Q: What does GFN1-xTB (tight binding) give for AlAs (+0.75% (001) biaxial strain)?
A: The energy relative to the unstrained cell is 0.555 meV/atom and the mean in-plane stress, positive in tension is 0.550 GPa.

Q: What does PET-OMat-S (machine-learned potential) give for WTiO4 (Cmmm) ([100]–[001] shear strain: +2.4%) (remark: doubtful: it relaxed to a cell whose proportions differ from the given one's by over 8%)?
A: The energy relative to the unstrained cell is 1.504 meV/atom and the shear stress is 1.874 GPa.

Q: What does GFN1-xTB (tight binding) give for Co4NiSi10 (C2/m) (+0.8% strain applied along the [001] axis)?
A: The energy relative to the unstrained cell is 0.225 meV/atom and the uniaxial stress, positive in tension is 0.624 GPa.

Task: estimate the PET-OMat-S (machine-learned potential) result for AlGa3N2P2 (P3m1) (+2.4% (0001) biaxial strain).
Answer: energy relative to the unstrained cell 11.09 meV/atom and mean in-plane stress, positive in tension 4.475 GPa

Task: estimate the PBE result for Ga6PAs2Sb3 (Pm) (+0.75% strain applied along the [001] axis).
Answer: energy relative to the unstrained cell 0.353 meV/atom and uniaxial stress, positive in tension 0.660 GPa

Q: What does PBEsol give for LaBiO3 (R3c) (under uniaxial strain of +2% in the [0001] direction, other dimensions fixed)?
A: The energy relative to the unstrained cell is 0.992 meV/atom and the uniaxial stress, positive in tension is 1.281 GPa.

Task: estimate the GFN1-xTB (tight binding) result for InGa2N3 (P3m1) (+1% (0001) biaxial strain).
Answer: energy relative to the unstrained cell 1.538 meV/atom and mean in-plane stress, positive in tension 1.698 GPa

Task: estimate the SevenNet-0+D3(BJ) (machine-learned potential) result for TaNbO5 (Pm) (-1.2% biaxial strain in the (010) plane).
Answer: energy relative to the unstrained cell 6.999 meV/atom and mean in-plane stress, positive in tension -6.906 GPa

Q: What does MACE-MPA-0 (machine-learned potential) give for Pt2GeSi (Pmc21) (+0.75% strain applied along the [010] axis)?
A: The energy relative to the unstrained cell is 0.395 meV/atom and the uniaxial stress, positive in tension is 1.063 GPa.

Q: What does rigid-ion Morse (force field) give for GeSiO4 (Cmmm) (+2% strain applied along the [100] axis)?
A: The energy relative to the unstrained cell is 3.584 meV/atom and the uniaxial stress, positive in tension is 6.322 GPa.

Q: What does SevenNet-l3i5 (machine-learned potential) give for In2NAs (R3m) (+1% (11-20) biaxial strain, out-of-plane dimension fixed)?
A: The energy relative to the unstrained cell is 2.137 meV/atom and the mean in-plane stress, positive in tension is 1.538 GPa.

Task: estimate the PBE result for CaTiMoO6 (P312) (+2% strain applied along the [0001] axis).
Answer: energy relative to the unstrained cell 1.400 meV/atom and uniaxial stress, positive in tension 1.730 GPa